Simulation summary

We ran PBE0-D3(BJ)//ωB97X-D3(BJ) on the ligand swap between (COD)PtH(CH3) and SiH4 in the gas phase, forming (COD)PtH2 + SiH3CH3 (cod: 1,5-cyclooctadiene) (remark: not checked against measurements) and found that its heat of reaction ΔH at 298 K is -41.6 kJ/mol. When the homogeneous gas-phase protolytic reaction between GeCl2(OH)2 and H2O producing GeCl(OH)3 and HCl is calculated with PW6B95-D3(BJ)//ωB97X-D3(BJ), the heat of reaction ΔH at 298 K is 27.1 kJ/mol. We ran PBE0-D3(BJ)//ωB97X-D3(BJ) on the homogeneous gas-phase protolytic reaction between Ta(NH2)Cl4 and NH3 producing Ta(NH2)2Cl3 and HCl (remark: the same calculation in ωB97M-V missed its lab check on transition metals' reaction enthalpies) and found that its heat of reaction ΔH at 298 K is 47.2 kJ/mol. When the gas-phase reaction Hf(MeCp)2(CH3)2 + cyclo[OSiH2OSiH2OSiH2] → Hf(OSiH2OSiH2OSiH2(cyclo[C(CH3)CHCHCHCH]))(MeCp)(CH3)2 (second reactant: a molecular model of a siloxane ring of three Si; surface modeled: silica) is calculated with ωB97M-V//ωB97X-D3(BJ) (remark: not checked against measurements), the heat of reaction ΔH at 298 K is 59.7 kJ/mol, the molar Gibbs energy change on reaction at 100 °C and a pressure of 1 bar is 114.3 kJ/mol, the molar Gibbs energy change on reaction at 200 °C and a pressure of 1 bar is 130.5 kJ/mol, the molar Gibbs energy change on reaction at 300 °C and a pressure of 1 bar is 146.7 kJ/mol and the molar Gibbs energy change on reaction at 400 °C and a pressure of 1 bar is 162.8 kJ/mol. When gas-phase Sc(N(CH3)2)3 + Cl -> Sc(CH3NCH2)(N(CH3)2)2 + HCl is calculated with PBE0-D3(BJ)//ωB97X-D3(BJ) (remark: the same calculation in ωB97M-V missed its lab check on transition metals' reaction enthalpies), the heat of reaction ΔH at 298 K is -94.4 kJ/mol. We ran PW6B95-D3(BJ)//ωB97X-D3(BJ) on the homogeneous gas-phase protolytic reaction between GeClI3 and HI producing GeI4 and HCl and found that its heat of reaction ΔH at 298 K is -13.7 kJ/mol. When the gas-phase ligand exchange MoO2F2 + Al(N(CH3)2)3 → MoO2(N(CH3)2)F + Al(N(CH3)2)2F is calculated with PW6B95-D3(BJ)//ωB97X-D3(BJ) (remark: not checked against measurements), the heat of reaction ΔH at 298 K is -90.9 kJ/mol. We ran PBE0-D3(BJ)//ωB97X-D3(BJ) on the gas-phase ligand exchange RhH2F4 + BH3 → RhH3F3 + BH2F (remark: not checked against measurements; a species has a lower, rearranged form; a species is a high-lying quartet, not what would really form) and found that its heat of reaction ΔH at 298 K is -280.0 kJ/mol. When the ligand redistribution Sn(CH3)4(g) + Si2H6(g) → SnH(CH3)3(g) + CH3SiH2SiH3(g) is calculated with PBE0-D3(BJ)//ωB97X-D3(BJ) (remark: not checked against measurements), the heat of reaction ΔH at 298 K is -16.0 kJ/mol. We ran PW6B95-D3(BJ)//ωB97X-D3(BJ) on the gas-phase abstraction reaction of O atoms with Si(OCH3)4 to give Si(OCH2)(OCH3)3 and OH and found that its heat of reaction ΔH at 298 K is -25.7 kJ/mol. When the homogeneous gas-phase protolytic reaction between SiF4 and (CH3)2NNH2 producing SiF3NHN(CH3)2 and HF is calculated with PBE0-D3(BJ)//ωB97X-D3(BJ), the heat of reaction ΔH at 298 K is 59.7 kJ/mol. When the gas-phase reaction Nb((CH3)3CN)(N(CH3)2)3 + N2H4 → Nb((CH3)3CNH)(N(CH3)2)3(NH2NH) is calculated with PBE0-D3(BJ)//ωB97X-D3(BJ) (remark: not checked against measurements), the heat of reaction ΔH at 298 K is -32.9 kJ/mol.